With ωB97M-V//r2SCAN+rVV10, we obtain for butanal adsorbed on dried amorphous SiO2, with strained, exposed Si and 1.4 free OH per nm² (coverage 0.69 per nm², intact) (remark: the same calculation in r2SCAN+rVV10 missed its lab check; one small patch, and a learned potential made the glass; the surface is metastable, as it has a lower form; at best metastable, as a reacted form is lower in r2SCAN+rVV10) an adsorption energy (negative if bound) of -1.26 eV.